Calculated properties

Within r2SCAN+SOC, Mg3Sc12Zr (P4/mmm) is found to have a N(E) within ~0.4 eV of E$_F$ of 1.460 states/eV per atom.